DFT results

trigonal palladium metaarsenate (space group #162), (0001) facet, terminated by a half-occupied layer of Pd over 3 O
functional: r2SCAN meta-GGA
moment within spheres of topmost atoms (Pd): 1.10 μB

tetragonal BaSm$_2$PtO$_5$ (space group #127), (100) facet, terminated by Sm over 2 O
functional: r2SCAN meta-GGA
remark: 4f levels left out
empty surface states below conduction bottom: 0.74 eV
tensile surface stress averaged over directions: 0.5 N/m

orthorhombic Y$_2$ZnS$_4$ (space group #62), Y$_{i}$ defect
functional: r2SCAN with HSE06 band edges
remark: further charges may be stable
transition level above valence band (+3/+2): 2.10 eV
transition level below conduction band (+3/+2): 1.28 eV
transition level above valence band (+2/+1): 2.59 eV
transition level below conduction band (+2/+1): 0.80 eV

tetragonal BeZnGe$_2$As$_4$ (space group #82), Vac$_{Be}$ defect, in the growth that favours it most
functional: r2SCAN with HSE06 band edges
formation energy with Fermi level at valence band top (charge 0): 2.17 eV
formation energy with Fermi level at valence band top (charge -1): 2.20 eV
formation energy with Fermi level at valence band top (charge -2): 2.30 eV

CuAu-I ordered InGaAs2 (space group P-4m2), interstitial H
functional: r2SCAN+rVV10 with HSE06 band edges
remark: further charges may be stable
transition level above valence band (+1/-1): 0.68 eV
transition level below conduction band (+1/-1): 0.02 eV

δ-dinickel silicide, dilute Pd impurity
functional: r2SCAN meta-GGA
remark: it replaces Ni
heat of solution at saturation: 0.55 eV
change of volume: 5.5 Å³ per solute atom

rhombohedral ordered Ga$_{1.5}$Al$_{0.5}$O$_3$ (space group #148), N$_{O}$ defect, site 18f at 0.0 0.3 0.38, in the growth that favours it most
functional: r2SCAN with HSE06 band edges
remark: further charges may be stable
formation energy with Fermi level at valence band top (charge +3): -1.05 eV
formation energy with Fermi level at valence band top (charge +2): 0.03 eV
formation energy with Fermi level at valence band top (charge +1): 1.37 eV
formation energy with Fermi level at valence band top (charge 0): 2.77 eV
formation energy with Fermi level at valence band top (charge -1): 5.15 eV

rhombohedral Y$_3$InO$_6$ (space group #148), Vac$_{O}$ defect, site 18f at 0.03 0.21 0.4, in the growth that favours it most
functional: r2SCAN with HSE06 band edges
remark: further charges may be stable
formation energy with Fermi level in mid gap: 1.89 eV